[hybrid DFT (HSE06)] interstitial H near the interface of Al2O3 on As-terminated In0.5Ga0.5As(001), 1.2 Å into the In0.5Ga0.5As from interface 2, the lower As-terminated (001) face of In0.5Ga0.5As against Al2O3, bonded to 1 As at charge +1, bonded to 1 As at charge -1 (remark: one site in one model; this method missed its lab check): isotropic part of the 75As hyperfine tensor at the atom with the largest spin, charge state 0 = 94.7 MHz
[hybrid DFT (HSE06)] As dangling bond (backed by three Ga) near the interface of HfO2 on GaAs(110), in GaAs, 1.1 Å from interface 2 (lower (110) face of GaAs, against HfO2) (remark: one site in one model; this method missed its lab check): isotropic part of the 75As hyperfine tensor at the atom with the largest spin, charge state 0 = 155.3 MHz